{"compound": "amorphous In-Ga-Zn oxide (In:Ga:Zn = 2:1:2)", "system": "O atom (bonded to 3 In and 1 Zn at 2.03 to 2.41 Å), defect-free, quenched sample 6", "method": "LAK on r2SCAN geometries", "remark": "such values missed their lab check; a learned potential made the glass", "¹⁷O C_Q [MHz]": 2.03}
{"compound": "amorphous In-Ga-Zn oxide (In:Ga:Zn = 2:3:1)", "system": "O atom (bonded to 2 In and 1 Zn; 3.18 Å from the defect) at interstitial H (charge +1; as a hydroxyl; nearest metals Ga at 2.5 Å, In at 2.6 Å, In at 2.6 Å, In at 2.8 Å and Zn at 3.2 Å)", "method": "r2SCAN", "remark": "such values missed their lab check; a learned potential made the glass; includes a lasting rearrangement of the glass", "¹⁷O C_Q [MHz]": 6.31, "quadrupole asymmetry parameter η": 0.43}
{"compound": "a-In-Ga-O (cation ratio In:Ga = 1:5)", "system": "O atom (bonded to 3 Ga; 2.80 Å from the defect) at an O vacancy (charge 0; the missing O was bonded to 3 Ga; nearest metals Ga at 1.5 Å, Ga at 1.7 Å, Ga at 1.9 Å, Ga at 3.6 Å and Ga at 3.6 Å)", "method": "LAK on r2SCAN geometries", "remark": "such values missed their lab check; a learned potential made the glass", "¹⁷O C_Q [MHz]": 5.28}
{"compound": "a-In-Ga-O (cation ratio In:Ga = 3:1)", "system": "O atom (bonded to 3 In; 3.23 Å from the defect) at an O vacancy (charge 0; the missing O was bonded to 4 In; nearest metals In at 1.5 Å, In at 2.2 Å, In at 2.2 Å, In at 2.5 Å and In at 3.7 Å)", "method": "r2SCAN", "remark": "such values missed their lab check; a learned potential made the glass", "¹⁷O C_Q [MHz]": 4.17, "quadrupole asymmetry parameter η": 0.20}
{"compound": "a-Ga-Zn-O (cation ratio Ga:Zn = 2:1)", "system": "O atom (bonded to 2 Ga and 2 Zn; 3.40 Å from the defect) at an O vacancy with one H 2.3 Å away (charge -1; as H on metal; the missing O was bonded to 2 Ga and 1 Zn; the metals nearest to the vacant site are Zn at 1.2 Å, Ga at 1.7 Å, Ga at 2.5 Å, Ga at 3.0 Å and Ga at 3.1 Å)", "method": "HSE06 on r2SCAN geometries", "remark": "such values missed their lab check; a learned potential made the glass; metals trap two of the electrons", "¹⁷O C_Q [MHz]": -3.04}
{"compound": "amorphous phase of In-Ga-Zn-O with 2:1:3 cation stoichiometry", "system": "O atom (bonded to 1 In and 2 Ga; 3.31 Å from the defect) at interstitial H (charge -1; as a hydroxyl; nearest metals Zn at 2.3 Å, Zn at 2.4 Å, Ga at 2.7 Å, Zn at 2.9 Å and Ga at 3.0 Å)", "method": "LAK on r2SCAN geometries", "remark": "such values missed their lab check; a learned potential made the glass; it may ionize in a larger cell; metals trap two of the electrons, and in HSE06 such forms are almost never as stable as charge +1", "¹⁷O C_Q [MHz]": 4.59}
{"compound": "amorphous phase of In-Ga-Zn-O with 1:3:2 cation stoichiometry", "system": "O atom (bonded to 1 In and 2 Ga at 1.82 to 2.15 Å), quenched sample no. 6, free of defects", "method": "LAK on r2SCAN geometries", "remark": "such values missed their lab check; a learned potential made the glass", "¹⁷O C_Q [MHz]": 3.92}
{"compound": "amorphous phase of In-Ga-Zn-O with 1:1:4 cation stoichiometry", "system": "O atom (bonded to 4 Zn; 2.86 Å from the defect) at an O vacancy with one H 3.8 Å away (charge -1; as H on metal; the missing O was bonded to 1 In, 1 Ga and 2 Zn; the metals nearest to the vacant site are Zn at 1.6 Å, In at 1.6 Å, Zn at 2.1 Å, Zn at 2.4 Å and Ga at 2.9 Å)", "method": "LAK on r2SCAN geometries", "remark": "such values missed their lab check; a learned potential made the glass; it may ionize in a larger cell; metals trap two of the electrons, and in HSE06 such forms are almost never as stable as charge +1", "¹⁷O C_Q [MHz]": -2.41}
{"compound": "amorphous phase of In-Ga-Zn-O with 3:1:1 cation stoichiometry", "system": "O atom (bonded to 1 In, 1 Ga and 1 Zn; 2.64 Å from the defect) at an O vacancy (charge 0; the missing O was bonded to 1 In and 2 Ga; nearest metals In at 1.5 Å, Ga at 1.6 Å, Ga at 2.4 Å, Zn at 2.7 Å and In at 3.4 Å)", "method": "HSE06 on r2SCAN geometries", "remark": "such values missed their lab check; a learned potential made the glass; the sign means little, as η is near 1", "¹⁷O C_Q [MHz]": -3.82}
{"compound": "amorphous Ga-Zn oxide (Ga:Zn = 1:2)", "system": "O atom (bonded to 1 Ga and 2 Zn; 3.03 Å from the defect) at interstitial H (charge -1; as H on metal; nearest metals Zn at 1.7 Å, Ga at 1.7 Å, Zn at 2.7 Å, Zn at 3.0 Å and Zn at 3.1 Å)", "method": "HSE06 on r2SCAN geometries", "remark": "such values missed their lab check; a learned potential made the glass; usually not the lowest form at this charge", "¹⁷O C_Q [MHz]": 5.22}
{"compound": "amorphous phase of In-Ga-Zn-O with 1:4:1 cation stoichiometry", "system": "O atom (bonded to 3 Ga; 1.65 Å from the defect) at an O vacancy (charge +2; the missing O was bonded to 2 Ga and 1 Zn; nearest metals Ga at 1.6 Å, Ga at 2.4 Å, Zn at 2.7 Å, Ga at 3.0 Å and Ga at 3.5 Å)", "method": "LAK on r2SCAN geometries", "remark": "such values missed their lab check; a learned potential made the glass; includes a lasting rearrangement of the glass", "¹⁷O C_Q [MHz]": 5.99}
{"compound": "a-In-Zn-O (cation ratio In:Zn = 1:3)", "system": "O atom (bonded to 1 In and 4 Zn; to 4 Zn without the defect; 2.58 Å from the defect) at interstitial H (charge -1; as H on metal; nearest metals Zn at 1.5 Å, Zn at 1.8 Å, Zn at 2.1 Å, Zn at 2.7 Å and Zn at 3.1 Å)", "method": "HSE06 on r2SCAN geometries", "remark": "such values missed their lab check; a learned potential made the glass; usually not the lowest form at this charge", "¹⁷O C_Q [MHz]": 2.71}